Calculated properties

compound; symmetry; method; volume [Å³ per atom]
trigonal ordered In0.25Ga0.75As; P3m1; GFN1-xTB (tight binding); 24.3